Relaxed structures from a DFT study of Au on Al's site in AlN (P63mc)

They can include metastable forms and reference structures, such as a clean host or a free molecule. Learned potentials proposed many of the starting structures, and made any amorphous part.

A periodic cell (Al79AuN80, charge -1, net moment 1 μB), relaxed in HSE06:
160
Lattice="-12.4285 0 0 6.2142 -5.3817 9.9579 -1.5536 13.4542 0" pbc="T T T"
Al -12.444 1.826 0.006
Al -9.306 1.824 0.005
Al -7.75 4.496 0.003
Al -4.663 4.48 -0.001
Al -1.567 4.499 0.003
Al -9.311 7.152 0.004
Al -3.12 7.16 0.003
Al -10.858 9.834 0.001
Al -1.57 9.838 0
Al -9.3 12.553 0.003
Al -6.214 12.564 0.007
Al -3.128 12.555 0.002
N -7.759 -0.897 1.91
N -4.66 -0.892 1.909
N -1.56 -0.895 1.91
N -9.314 1.803 1.911
N -6.214 1.791 1.901
N -3.106 1.794 1.903
N -0.006 1.805 1.913
N -10.876 4.482 1.901
N -7.759 4.487 1.906
N -4.66 4.481 1.902
N -1.559 4.488 1.905
N -9.317 7.164 1.906
N -6.211 7.176 1.9
N -3.112 7.166 1.905
N 0 7.173 1.901
N -10.87 9.854 1.907
N -7.766 9.866 1.901
N -4.661 9.868 1.902
N -1.556 9.855 1.907
N -10.873 -0.896 2.147
Al -10.874 0.928 2.511
Al -7.77 0.894 2.493
Al -4.66 0.898 2.493
Al -1.55 0.896 2.494
Al -9.318 3.594 2.489
Al -6.213 3.582 2.487
Al -3.106 3.586 2.49
Al -0.004 3.595 2.494
Al -10.876 6.275 2.487
Al -7.761 6.278 2.494
Al -4.664 6.275 2.493
Al -1.554 6.279 2.491
Al -9.318 8.962 2.484
Al -6.213 8.97 2.487
Al -3.11 8.964 2.484
Al 0 8.97 2.491
Al -10.849 11.643 2.509
Al -1.577 11.644 2.508
Al -7.763 11.661 2.49
Al -4.663 11.663 2.49
N -9.305 -1.805 4.414
N -6.211 -1.791 4.389
N -3.109 -1.791 4.389
N -0.015 -1.804 4.414
N -7.768 0.897 4.395
N -4.659 0.896 4.394
N -1.553 0.898 4.396
N 1.553 0.917 4.417
N -9.323 3.592 4.388
N -6.213 3.58 4.381
N -3.104 3.585 4.388
N -0.002 3.595 4.397
N -7.763 6.278 4.393
N -4.663 6.275 4.392
N -1.552 6.277 4.387
N 1.551 6.277 4.385
N -9.322 8.967 4.379
N -6.213 8.968 4.389
N -3.107 8.967 4.38
N 0 8.968 4.393
Al -7.762 -0.897 4.988
Al -4.66 -0.9 4.985
Al -1.558 -0.897 4.988
Al 1.554 -0.897 4.961
Al -9.318 1.8 4.988
Al -6.214 1.791 4.983
Al -3.106 1.793 4.984
Al -0.003 1.801 4.99
Al -7.765 4.479 4.972
Al -4.661 4.476 4.973
Al -1.556 4.488 4.986
Al 1.555 4.488 4.985
Al -9.324 7.176 4.971
Al -6.213 7.176 4.993
Al -3.105 7.177 4.972
Al 0 7.174 4.981
Al -7.772 9.867 4.97
Al -4.655 9.868 4.971
Al -1.556 9.859 4.986
Al 1.557 9.859 4.986
N -6.23 -3.58 6.855
N -3.09 -3.58 6.856
N 0.003 -3.591 6.884
N 3.105 -3.59 6.884
N -7.768 -0.894 6.884
N -4.659 -0.903 6.885
N -1.552 -0.894 6.884
N 1.553 -0.897 6.872
N -6.212 1.785 6.881
N -3.106 1.788 6.881
N -0.002 1.799 6.888
N 3.108 1.793 6.884
N -7.765 4.464 6.856
N -4.661 4.463 6.856
N -1.557 4.486 6.886
N 1.557 4.487 6.886
N -9.333 7.184 6.855
N -6.213 7.176 6.901
N -3.094 7.183 6.856
N 0 7.175 6.876
Al -6.218 -1.797 7.479
Al -3.102 -1.797 7.48
Al 0.002 -1.795 7.464
Al 3.106 -1.794 7.463
Al -7.769 0.897 7.473
Al -4.659 0.892 7.474
Al -1.552 0.897 7.474
Al 1.553 0.895 7.465
Al -6.213 3.585 7.467
Al -3.11 3.583 7.481
Al 0.001 3.594 7.477
Al 3.111 3.587 7.481
Al -7.794 6.261 7.463
Al -4.634 6.259 7.463
Al -1.555 6.284 7.48
Al 1.556 6.285 7.48
Al -6.214 9.004 7.462
Al -3.109 8.967 7.467
Al 0.001 8.966 7.472
Al 3.11 8.967 7.467
N -4.662 -4.173 9.288
N -4.406 6.122 9.289
N 4.407 6.125 9.286
N -1.547 -4.48 9.368
N 1.554 -4.478 9.372
N 4.654 -4.478 9.368
N -6.245 -1.752 9.375
N -3.076 -1.752 9.376
N 0.005 -1.796 9.368
N 3.102 -1.791 9.368
N -4.66 0.891 9.373
N -1.537 0.896 9.372
N 1.546 0.884 9.368
N 4.652 0.902 9.373
N -3.084 3.538 9.376
N 3.083 3.544 9.376
N -6.214 3.572 9.366
N 0.002 3.589 9.374
N -1.518 6.285 9.375
N 1.519 6.287 9.375
Al 0 -3.589 9.955
Al 3.107 -3.585 9.956
Al -4.661 -0.906 9.954
Al -6.215 1.788 9.956
Al 0.005 1.799 9.956
Al -1.557 4.488 9.952
Al 1.558 4.493 9.953
Au -6.21 7.192 9.954
